| Compound | Space group | System | Functional | Result | experiment |
|---|---|---|---|---|---|
| Bi2Si2Zn | P21/c, no. 14 | - | r2SCAN+rVV10 | density ρ 7.03 g/cm³; signed distance to the hull of all other phases (positive above) 86 meV per atom; E_coh 3.20 eV atom⁻¹; N(EF) 0.12 per eV per atom | - |
| Al2Ge2K3Mn5O18 | P1, no. 1 | - | r2SCAN+rVV10 | density ρ 3.63 g/cm³; signed distance to the hull of all other phases (positive above) 49 meV per atom; E_coh 5.17 eV atom⁻¹ | - |
| BHf4Ni | Pc, no. 7 | - | r²SCAN | density ρ 12.62 g/cm³; signed distance to the hull of all other phases (positive above) 70 meV per atom; E_coh 6.41 eV atom⁻¹; N(EF) 0.67 per eV per atom | - |
| CoGe2Ni2 | Pmma, no. 51 | - | r²SCAN | density ρ 8.57 g/cm³; E_coh 4.55 eV atom⁻¹; N(EF) 0.41 per eV per atom | - |
| TiIn2Sn | I4/mmm | - | r²SCAN | density ρ 7.71 g/cm³; signed distance to the hull of all other phases (positive above) 159 meV per atom; E_coh 3.24 eV atom⁻¹; N(EF) 0.56 per eV per atom | - |
| NOPZr2 | Pbca, no. 61 | - | r2SCAN+rVV10 | density ρ 5.62 g/cm³; signed distance to the hull of all other phases (positive above) 5 meV per atom; E_coh 6.91 eV atom⁻¹ | - |
| CrMn2Te3 | Ibam, no. 72 | - | r²SCAN | density ρ 5.20 g/cm³; signed distance to the hull of all other phases (positive above) 92 meV per atom; E_coh 3.24 eV atom⁻¹ | - |
| Al2RuSi | Cmcm, no. 63 | - | r²SCAN | density ρ 5.18 g/cm³; signed distance to the hull of all other phases (positive above) 70 meV per atom; E_coh 5.04 eV atom⁻¹; N(EF) 0.33 per eV per atom | - |
| La2ScNi2PtC4 | P21/c | - | r²SCAN | density ρ 7.34 g/cm³; E_coh 6.21 eV atom⁻¹; N(EF) 0.308 per eV per atom | - |
| jacutingaite (HgPt2Se3) | - | - | r²SCAN | density ρ 10.64 g/cm³; signed distance to the hull of all other phases (positive above) -47 meV per atom; E_coh 3.67 eV atom⁻¹; N(EF) 0.12 per eV per atom | density = 10.9 g/cm³ (jacutingaite, synthetic) |
| CaGaNb6 | P4/nmm, no. 129 | - | r²SCAN | density ρ 7.12 g/cm³; signed distance to the hull of all other phases (positive above) 45 meV per atom; E_coh 5.54 eV atom⁻¹; N(EF) 1.14 per eV per atom | - |
| Hf2N4Si | P21/c, no. 14 | - | r²SCAN | density ρ 9.64 g/cm³; signed distance to the hull of all other phases (positive above) 138 meV per atom; E_coh 6.76 eV atom⁻¹ | - |
| AlS3Sr2 | Pc, no. 7 | - | r²SCAN | density ρ 2.99 g/cm³; signed distance to the hull of all other phases (positive above) 67 meV per atom; E_coh 4.64 eV atom⁻¹ | - |
| BiSc2Se5 | C2/c, no. 15 | - | r2SCAN+rVV10 | density ρ 5.48 g/cm³; signed distance to the hull of all other phases (positive above) 38 meV per atom; E_coh 4.40 eV atom⁻¹ | - |
| CrRuO4 | I41md | - | r2SCAN+U | density ρ 5.86 g/cm³; signed distance to the hull of all other phases (positive above) -1 meV per atom; N(EF) 0.07 per eV per atom | - |
| CdAl2GeAs4 | I-42m | - | r2SCAN+rVV10 | density ρ 4.72 g/cm³; signed distance to the hull of all other phases (positive above) 8 meV per atom; E_coh 3.50 eV atom⁻¹ | - |
| Nb7Se16Ti2W | P-6m2, no. 187 | - | r2SCAN+rVV10 | density ρ 6.79 g/cm³; signed distance to the hull of all other phases (positive above) 11 meV per atom; E_coh 5.28 eV atom⁻¹; N(EF) 0.23 per eV per atom | - |
| BiO4Si2 | C2, no. 5 | - | r2SCAN+rVV10 | density ρ 4.78 g/cm³; signed distance to the hull of all other phases (positive above) 47 meV per atom; E_coh 5.94 eV atom⁻¹; N(EF) 0.05 per eV per atom | - |
| Ge3Mn3TaTi2 | Amm2, no. 38 | - | r²SCAN | density ρ 7.99 g/cm³; signed distance to the hull of all other phases (positive above) -10 meV per atom; E_coh 4.80 eV atom⁻¹; N(EF) 0.29 per eV per atom | - |
| CsCd4Fe5S12 | P1 | - | r²SCAN | density ρ 3.91 g/cm³; signed distance to the hull of all other phases (positive above) 62 meV per atom; E_coh 3.59 eV atom⁻¹ | - |
| Be2Pd | Fd-3m, no. 227 | - | GGA-PBEsol | density ρ 6.99 g/cm³; signed distance to the hull of all other phases (positive above) 54 meV per atom; N(EF) 0.47 per eV per atom | - |
| Cr2GeSn | Pmc21, no. 26 | - | r²SCAN | density ρ 6.86 g/cm³; signed distance to the hull of all other phases (positive above) 135 meV per atom; E_coh 3.40 eV atom⁻¹; N(EF) 0.46 per eV per atom | - |
| N4TiZr2 | P4122, no. 91 | - | r²SCAN | density ρ 5.38 g/cm³; signed distance to the hull of all other phases (positive above) 89 meV per atom; E_coh 6.72 eV atom⁻¹ | - |
| AgRuS3 | P21, no. 4 | no spin | r2SCAN+rVV10 | density ρ 6.08 g/cm³; E_coh 4.26 eV atom⁻¹; N(EF) 0.111 per eV per atom | - |
| Ga2RhV | P4/mmm, no. 123 | - | r²SCAN | density ρ 8.65 g/cm³; signed distance to the hull of all other phases (positive above) 86 meV per atom; E_coh 4.38 eV atom⁻¹; N(EF) 0.35 per eV per atom | - |
| CoTa2O7 | C2/c | - | r2SCAN+U+rVV10 | density ρ 7.85 g/cm³; signed distance to the hull of all other phases (positive above) 118 meV per atom | - |
| InRhRuSb4 | Pm, no. 6 | - | r2SCAN+rVV10 | density ρ 8.48 g/cm³; signed distance to the hull of all other phases (positive above) 112 meV per atom; E_coh 4.02 eV atom⁻¹; N(EF) 0.38 per eV per atom | - |
| Ba5P3Zr2 | P21/c, no. 14 | - | r²SCAN | density ρ 3.79 g/cm³; signed distance to the hull of all other phases (positive above) 63 meV per atom; E_coh 4.09 eV atom⁻¹; N(EF) 0.32 per eV per atom | - |
| Ni6SiV | P4/mmm, no. 123 | - | r²SCAN | density ρ 8.41 g/cm³; signed distance to the hull of all other phases (positive above) 18 meV per atom; E_coh 4.97 eV atom⁻¹; N(EF) 0.57 per eV per atom | - |
| MoNb2Te4 | P21/m, no. 11 | - | r2SCAN+rVV10 | density ρ 7.34 g/cm³; signed distance to the hull of all other phases (positive above) 64 meV per atom; E_coh 4.63 eV atom⁻¹; N(EF) 0.19 per eV per atom | - |
| Au3LaO6 | P21/c, no. 14 | - | r²SCAN | density ρ 9.60 g/cm³; E_coh 4.31 eV atom⁻¹ | - |
| SiNBr | Pbca | - | rev-vdW-DF2 | density ρ 3.54 g/cm³; signed distance to the hull of all other phases (positive above) 8 meV per atom | - |